Simulation summary

According to PET-OMAD-S (machine-learned potential), Pt1 Ru3 (Pmm2) has an atomic volume of 13.7 Å^3/atom.
At the PBEsol level, Au1 Mg1 Ni1 Y2 (Cmmm) shows a density of electronic states g(E) within roughly 0.2 eV on either side of the Fermi level of 0.744 states/eV per atom.